Computed values

crystal  symmetry  system  functional  remark  result
BaAuAgGe2  I-4m2  -  PET-MAD-S 1.6 (machine-learned potential)  -  lowest optical phonon at the zone centre (negative if imaginary) 35.85 cm⁻¹
tetragonal Al2CO (110)  I-42d, no. 122  slab thickness = 9.4 Å  HSEsol  doubtful: it includes the strain energy of another functional's geometry  surface energy 2.11 J/m2
Hf4AlGe7  C2  neutral Hf-on-Al antisite, 48-atom cell, from the pure elements  r2SCAN meta-GGA  -  defect formation energy 1.43 eV
monoclinic Fe2Pd8Al intermetallic  C2/m, no. 12  -  r2SCAN meta-GGA  -  theoretical band gap 0.00 eV
tetragonal WCu4Al3 intermetallic  P4/mmm, no. 123  (110) surface, slab thickness = 9.7 Å  DFT (PBEsol)  -  surface energy 1.61 J/m2
monoclinic Pb3S2Se (010)  P21/m, no. 11  slab thickness = 9.0 Å  WC  doubtful: the cells may differ in a second way, such as a distortion that only some of them made, so their differences needn't come from the stated change  ionization energy 4.47 eV
V4W3Cr  P4/mmm  (110) surface, 10.7 Å film  WC  -  work function 4.49 eV
trigonal HfMo3Se2Te6  P3m1, no. 156  As_Te defect (site 5 of 6), 1 in every 24 substituted  r2SCAN+rVV10  -  substitution energy 0.85 eV